First-principles data

AM05 gives Rb2BaPb2Te4 [C2/m] an average electron effective mass of 0.22 m₀.
DFT-LDA gives InAt [#225] an average electron effective mass of 0.20 m₀.
LAK gives CrGe2 [P6222] (remark: doubtful) an average electron effective mass of 2.40 m₀.
DFT (PBEsol) predicts that Ba2CoZnO2S2 [#156] (+1.2% isotropic strain within the (0001) plane) (remark: doubtful: the gap is so narrow that the bands may be inverted) has an average electron effective mass of 6.35 m₀.
DFT (r2SCAN) predicts that InNbO4 [#13] (+2% biaxial strain in (001), no Poisson relaxation) has an average electron effective mass of 1.11 m₀.
hybrid DFT (HSE06) predicts that wurtzite MgTe [#186] (uniaxially strained by -3% along [11-20]) has an average electron effective mass of 0.18 m₀.
r2SCAN+rVV10 gives Ge2ZnO3 [P21/m] (remark: doubtful) an average electron effective mass of 1.75 m₀.
r2SCAN+rVV10 gives ZnSnSSe [#186] (+1% isotropic strain within the (0001) plane) an average electron effective mass of 0.43 m₀.
BLYP gives NaZrPO5 [C2/c] an average electron effective mass of 1.43 m₀.
vdW-DF2 predicts that RbCrTe2O8 [#147] (remark: doubtful: it relaxed to a cell whose proportions differ from the given one's by over 8%) has an average electron effective mass of 0.59 m₀.
DFT (PBEsol) predicts that MgZn5Te6 [P3m1] has an average electron effective mass of 0.10 m₀.
SCAN+rVV10 gives β-cristobalite SiO2 [I-42d] (+1.2% biaxial strain in the (100) plane) an average electron effective mass of 0.55 m₀. Experiment gives SiO2 (amorphous) an electron mass of 0.5 m_e (film, tunnelling effective mass, thermally grown thin oxide, Fowler-Nordheim tunnelling).
DFT (r2SCAN) predicts that AgAlO2 [P63/mmc] has an average electron effective mass of 0.52 m₀.
PBEsol+D3(BJ) gives ordered In0.25Al0.75Te [#186] an average electron effective mass of 0.30 m₀.
DFT (PBEsol) gives AuAsS4 [#15] an average electron effective mass of 0.77 m₀.
mBJ gives Cu2InAlO4 [#10] (under 1.5 GPa pressure) an average electron effective mass of 0.65 m₀.